formula; system; functional; remark; result
atomic H on the (0001) facet of Ru precovered with 2.5 MeCp ligands per square nanometre; 1.59 nm² cell; optB88-vdW//rev-vdW-DF2; the same calculation in rev-vdW-DF2 missed its lab check on clean surfaces; energy of formation from H2(g) -0.53 eV
interstitial H near the interfaces of ZrO2 over SiO2 on Si(001); 2.1 Å into the amorphous SiO2 from interface 2, the first interface of SiO2 with ZrO2, bonded to 1 O at charge +1, bonded to 1 Zr at charge -1, Fermi level at the VBM of Si, against H2 molecules; r2SCAN; "one site in one model; not checked against measurements"; "defect formation energy in charge state +1 0.10 eV; defect formation energy in charge state 0 2.28 eV; defect formation energy in charge state -1 0.49 eV"